Simulation summary

Crystal & Symmetry & Functional & Result \\
\hline
rubidium molybdenyl iodate & Pna2$_{1}$ & r2SCAN & mean Bader charge on rubidium atoms 0.91 e; mean Bader charge on molybdenum atoms 2.80 e; mean Bader charge on iodine atoms 2.72 e; mean Bader charge on oxygen atoms -1.07 e \\
CuBSe$_{2}$ & Pna2$_{1}$ & r2SCAN & mean Bader charge on copper atoms 0.41 e; mean Bader charge on boron atoms 0.78 e; mean Bader charge on selenium atoms -0.59 e \\
HgTl$_{2}$RbBr$_{5}$ & I4/mcm & r2SCAN+rVV10 & mean Bader charge on rubidium atoms 0.86 e; mean Bader charge on thallium atoms 0.69 e; mean Bader charge on mercury atoms 0.67 e; mean Bader charge on bromine atoms -0.58 e \\
MnP$_{4}$O$_{12}$ & P2$_{1}$ & r2SCAN+U & mean Bader charge on manganese atoms 2.15 e; mean Bader charge on phosphorus atoms 3.87 e; mean Bader charge on oxygen atoms -1.47 e \\
HfU$_{3}$Na$_{4}$N$_{8}$ & R$\bar{3}$m & r2SCAN & mean Bader charge on sodium atoms 0.84 e; mean Bader charge on uranium atoms 2.40 e; mean Bader charge on hafnium atoms 2.39 e; mean Bader charge on nitrogen atoms -1.62 e \\
Sc$_{2}$SbSe & Pnma & r2SCAN & mean Bader charge on scandium atoms 1.59 e; mean Bader charge on antimony atoms -1.77 e; mean Bader charge on selenium atoms -1.40 e \\
Ti5Si2Sb & I4/mcm & r2SCAN & mean Bader charge on titanium atoms 1.08 e; mean Bader charge on silicon atoms -1.76 e; mean Bader charge on antimony atoms -1.86 e \\
ZnNdSbO & P4/nmm & r2SCAN & mean Bader charge on neodymium atoms 2.06 e; mean Bader charge on zinc atoms 0.36 e; mean Bader charge on antimony atoms -1.02 e; mean Bader charge on oxygen atoms -1.40 e \\